| Crystal | Case | Theory | Result |
|---|---|---|---|
| gaseous YCl3(CO)⁺ | doublet, cation of: carbonyltrichloroyttrium | ωB97X-D3(BJ) | length of the shortest bond between central Y and ligand Cl 2.364 Å; maximum centre-to-ligand Y–Cl distance 2.518 Å; R_Y–C 2.681 Å; min ∠C-Y-Cl 105 °; maximum C-Y-Cl angle 120 °; smallest ∠(Cl–Y–Cl) 63 ° |
| gaseous YCl2(SMe) | name: dichloro(methanethiolato)yttrium | ωB97X-D3(BJ) | length of the shortest bond between central Y and ligand Cl 2.436 Å; maximum centre-to-ligand Y–Cl distance 2.457 Å; R_Y–S 2.497 Å; θ(Cl–Y–Cl) 121 °; min ∠Cl-Y-S 117 °; maximum Cl-Y-S angle 122 ° |
| gaseous YCl3(OH2)⁻ | doublet, anion of: aquatrichloroyttrium | ωB97X-D3(BJ) | length of the shortest bond between central Y and ligand Cl 2.511 Å; maximum centre-to-ligand Y–Cl distance 2.570 Å; R_Y–O 2.512 Å; smallest ∠(Cl–Y–Cl) 105 °; largest Cl–Y–Cl bond angle 122 °; min ∠Cl-Y-O 74 ° |
| gaseous YCl3(C2H4)⁻ | doublet, anion of: trichloro(ethylene)yttrium | ωB97X-D3(BJ) | length of the shortest bond between central Y and ligand Cl 2.523 Å; maximum centre-to-ligand Y–Cl distance 2.534 Å; length of the shortest bond between central Y and ligand C 2.494 Å; maximum centre-to-ligand Y–C distance 2.519 Å; smallest C2H4-Y-Cl angle 105 degrees; largest C2H4-Y-Cl angle 112 degrees |